DFT results

Crystal & System & Theory & Remark & Log10 of the uptake rate on W(110) over that on SiO2 (150 °C) & Log10 of the uptake rate on W(110) over that on SiO2 (250 °C) & Log10 of the uptake rate on W(110) over that on SiO2 (350 °C) \\
\hline
W(110) (clean) vs. a-SiO$_{2}$ (4.1 OH nm⁻²) & initial uptake of triethylaluminium after the inhibitor aniline (100 Pa; a full layer wherever it stays), precursor partial pressure 10 Pa & transition-state theory on rev-vdW-DF2//r²SCAN+rVV10 (no better than guessing on published processes) & this method missed its lab check on sticking probabilities; first steps on ideal surfaces, not a film's selectivity; one patch of a glass that a learned potential made; the slab has a lower form; this approach missed its lab check on selectivity; uptake on W(110) may be too high & 0.0 & 0.0 & -0.9 \\